Calculated properties

DFT-PBE predicts that the (0001) surface of beta-Sn3N4 (space group P63/m) (5.2 Å film) has an E_vac − EF of 5.72 eV.